Calculated properties

Formula & Symmetry & System & Functional & Remark & Energy change ΔE on forming the pair from isolated defects [eV] \\
\hline
Hf15Te10Br2 & Cm & far pair & HSE06 & doubtful: it includes the strain energy of another functional's geometry & 0.008 \\
Mo4MgAl19 & P1 & middle pair & HSE06 & doubtful: it includes the strain energy of another functional's geometry & 0.195 \\
V9Zn2Si16 & P1 & far pair & PET-OMat-S (machine-learned potential) & - & 0.048 \\
Pd₂₅Nb₉Ge₂ & C2 & well-separated dopants & HSE06 & doubtful: it includes the strain energy of another functional's geometry & 1.008 \\
Al₉Ga₆As₂P₁₀Sb₃ & P1 & well-separated dopants & HSE06 & doubtful: the reference from which the result counts may be unsound & 0.024 \\
Ir₃Na₃Cs₆O₂Cl₁₆ & P1̄ & well-separated dopants & optPBE-vdW & doubtful: it includes the strain energy of another functional's geometry & -0.073 \\
PtPd₈Te₆ & Cm & small pair separation & r²SCAN+SOC & doubtful: it includes the strain energy of another functional's geometry & 0.112 \\
Zr2Ta2Se7S & P-3m1 & middle pair & LDA & doubtful: it includes the strain energy of another functional's geometry & 0.046 \\
Pt₄AlMg₇ & Imma & well-separated dopants & CHGNet 0.3.0 (machine-learned potential) & doubtful: the cell, or its vacuum, may be too small for this result & 0.101 \\
Ga₈Al₄As₂BiSb₉ & Pm & small pair separation & r²SCAN+rVV10 & doubtful: it includes the strain energy of another functional's geometry & -0.005 \\
Al₇In₄GeP₁₂ & P1 & well-separated dopants & SOGGA & doubtful: it includes the strain energy of another functional's geometry & -0.190 \\
Cd₈LuS₉ & Cm & pair arrangement: intermediate & PET-OMat-S (machine-learned potential) & - & 0.874 \\
Sn₇ZrPt₈ & C2/m & small pair separation & PBEsol & doubtful & -0.009 \\
Bi₈Se₅Cl & Cm & small pair separation & r²SCAN+D3(BJ) & - & -0.059 \\
Sn₁₆Ga₂Ag₉ & Cm & small pair separation & AM05 & doubtful: it includes the strain energy of another functional's geometry & -0.142 \\
Li6Nb2PO6 & P1 & close pair & WC & doubtful: it includes the strain energy of another functional's geometry & -0.409 \\